Calculated properties

According to HSE06 hybrid DFT, CoAgCu₂Al₆ in P3m1 has a volume of 15 Å³/atom.
According to SCAN, IrRhPt4Al8 in P2/m (remark: doubtful: it includes the strain energy of another functional's geometry) has an energy of formation of -1.3 eV/atom.
According to PET-MAD-S 1.6+D3(BJ) (machine-learned potential), AgSbF₄ in P4/mmm has a shear modulus (Hill average) of 32.97 GPa, a Young's modulus (Hill average) of 87.89 GPa, an elastic constant C11 of 159.8 GPa, an elastic constant C12 of 68.44 GPa, an elastic constant C13 of 55.92 GPa and an elastic constant C33 of 120.4 GPa.
According to GGA-PBEsol, W₂ZnC in R3̄m has a density of states within about 0.2 eV of the Fermi level of 0.477 states/eV per atom and a mean Fermi velocity of 4.171 10⁵ m/s.
At the r²SCAN+SOC level, AuAgGa2 in Cmcm (remark: doubtful: it includes the strain energy of another functional's geometry) shows an energy of formation of -0.1 eV/atom.
According to HSE06 hybrid DFT, SnWSSe₃ in Pm has a density of states within about 0.2 eV of the Fermi level of 0.195 states/eV per atom.
According to HSE06 hybrid DFT, Hg₂CdTe₃ in P3̄m1 has a volume of 28 Å³/atom.
At the r2SCAN meta-GGA level, Mo5Al2C2N in R-3m (at 5 GPa) shows a change in volume of -2.131 %.
At the DFT-LDA level, Ni₂S₃ in R3̄ (on the lattice of Ni2Se3) shows a density of states within about 0.2 eV of the Fermi level of 0.649 states/eV per atom.
According to GGA-PBEsol, Y₂FeC in Immm has a volume of 20 Å³/atom.
At the DFT-LDA level, C3H12AlN in R3m shows a volume of 8 Å³/atom.
At the AM05 level, LaLuAl₂O₆ in P4/mmm shows a calculated band gap of 3.2 eV.
At the PBEsol+D3(BJ) level, NaZnSeH in R3̄m shows a volume of 17 Å³/atom.
At the rVV10 level, GeSSe in Ima2 (remark: without LO-TO splitting) shows a top optical phonon of 388 cm-1.
At the SevenNet-l3i5 (machine-learned potential) level, Cu2Ge in Fm-3m shows an energy of formation of 0.1 eV/atom.
According to HSE06+D3, C₃H₉ClSn in P2₁/m (at 4 GPa) has a volume of 9 Å³/atom.